First-principles data

Compound & Symmetry & Method & Result & expt. \\
\hline
Zn3As2Se6 & #217 & HSE06 & calculated minimum vertical gap between the valence and conduction bands 2.81 eV & - \\
HfBa2S4 & #139 & r²SCAN+rVV10 & calculated minimum vertical gap between the valence and conduction bands 1.27 eV & - \\
Bi2Sn2Pt2Ir3Hf4ScTe & #44 & HSE06 & calculated minimum vertical gap between the valence and conduction bands 0.65 eV & - \\
GeSi2 & R-3 & HSE06+D3 & calculated minimum vertical gap between the valence and conduction bands 1.58 eV; theoretical density 3.60 g cm⁻³; energy above the lowest-energy combination of other phases 206 meV per atom & - \\
Pb2Bi2O7 & Ima2 & HSE06 & calculated minimum vertical gap between the valence and conduction bands 1.72 eV & - \\
Ta2CrMg2O8 & #2 & r²SCAN+U & calculated minimum vertical gap between the valence and conduction bands 1.53 eV & - \\
ZnMnSe2 & I-42d & HSE06 & calculated minimum vertical gap between the valence and conduction bands 2.85 eV; theoretical density 4.72 g cm⁻³; energy above the lowest-energy combination of other phases 7 meV per atom & Zn0.5Mn0.5Se (alloy, wurtzite, P63mc): density 4.7869 g/cm³ (X-ray density, X-ray diffraction) \\
TaK3O4 & #13 & HSE06 & calculated minimum vertical gap between the valence and conduction bands 5.58 eV & - \\
Bi2Pb12Se15 & #63 & HSE06 & calculated minimum vertical gap between the valence and conduction bands 0.62 eV & - \\
Ga12CdCs4Sb6P4 & #217 & HSE06 & calculated minimum vertical gap between the valence and conduction bands 1.45 eV & - \\
ZnCdSb3As & #76 & HSE06 & calculated minimum vertical gap between the valence and conduction bands 1.14 eV & - \\
AlYTeO6 & #163 & HSE06 & calculated minimum vertical gap between the valence and conduction bands 5.83 eV & - \\
CsCuHfTe3 & Cmcm & HSE06 & calculated minimum vertical gap between the valence and conduction bands 0.32 eV & - \\
MnBe3Se4 & #121 & HSE06 & calculated minimum vertical gap between the valence and conduction bands 3.13 eV; calculated Eg^SOC 3.06 eV & - \\
MnF2 & Pbcn & HSE06 & calculated minimum vertical gap between the valence and conduction bands 5.02 eV; theoretical density 3.94 g cm⁻³; energy above the lowest-energy combination of other phases -232 meV per atom & density 3.99 g/cm³ (orthorhombic high-pressure phase (II), X-ray density, X-ray diffraction); MnF2 (rutile, P42/mnm): band gap 9.0 eV \\
Zn3Cs2SiTe6 & #15 & r²SCAN+rVV10 & calculated minimum vertical gap between the valence and conduction bands 1.14 eV & - \\